CsBa6HfRu4O18 (No. 164) by r2SCAN+rVV10 (remark: the magnetic order is undecided) => highest magnetic moment on any atom 1.29 Bohr magnetons, Js 0.02 T, absolute spin polarisation at the Fermi level 100 %, magnetic energy difference ΔE = E_other − EFM (lowest-energy other order) -124 meV per magnetic atom